Calculated properties

When the lanthanum yttrium ruthenium phosphide LaYRu4P4 (No. 123) is calculated with r²SCAN, the absorptive part of the interband relative permittivity at 0.5 eV is 31, the absorptive part of the interband relative permittivity at 0.75 eV is 22, the absorptive part of the interband relative permittivity at 1 eV is 21, the absorptive part of the interband relative permittivity at 1.25 eV is 15, the absorptive part of the interband relative permittivity at 1.5 eV is 13 and the absorptive part of the interband relative permittivity at 2 eV is 12.
When the lanthanum gold silicide La3Au4Si4 (No. 71) is calculated with r²SCAN, the absorptive part of the interband relative permittivity at 0.5 eV is 52, the absorptive part of the interband relative permittivity at 0.75 eV is 38, the absorptive part of the interband relative permittivity at 1 eV is 26, the absorptive part of the interband relative permittivity at 1.25 eV is 23, the absorptive part of the interband relative permittivity at 1.5 eV is 15 and the absorptive part of the interband relative permittivity at 2 eV is 16.
We ran r2SCAN+rVV10 on Y8SiTe4S3 (No. 166) and found that its absorptive part of the interband relative permittivity at 0.5 eV is 39, its absorptive part of the interband relative permittivity at 0.75 eV is 29, its absorptive part of the interband relative permittivity at 1 eV is 9.1, its absorptive part of the interband relative permittivity at 1.25 eV is 4.7, its absorptive part of the interband relative permittivity at 1.5 eV is 5.5 and its absorptive part of the interband relative permittivity at 2 eV is 9.9.
We ran r2SCAN+rVV10 on Ba4In6Bi7 (Im-3m) and found that its absorptive part of the interband relative permittivity at 0.5 eV is 80, its absorptive part of the interband relative permittivity at 0.75 eV is 69, its absorptive part of the interband relative permittivity at 1 eV is 50, its absorptive part of the interband relative permittivity at 1.25 eV is 37, its absorptive part of the interband relative permittivity at 1.5 eV is 28 and its absorptive part of the interband relative permittivity at 2 eV is 22.